Simulation summary

When MoNbZr2C4 (space group C2/m) is calculated with PBE, the mean atomic volume is 12 A^3/atom.
We ran PET-OMat-S (machine-learned potential) on neutral antisite phosphorus on the boron sublattice in B4SbP3 (space group P-43m) (32-atom cell, from the pure elements) and found that its ΔEf is 2.2 eV.